Calculated properties

1. La4Ga2Al4SnGe (Imm2): LDA enthalpy of formation -0.67 eV per atom
2. B3 zinc monoxide, under uniaxial strain of +1.5% in the [001] direction: HSE06 calculated lowest direct bandgap 2.197 eV; vs expt.: unstrained ZnO (zinc blende, F-43m): band gap = 3.27 eV